Compound, Symmetry, Functional, Remark, ΔH_mix relative to TiVO4 (I-4m2) and HfVO4 (I-4m2) [meV atom⁻¹]
HfTiV2O8, C222, DFT (PBE), doubtful: it includes the strain energy of another functional's geometry, -0.124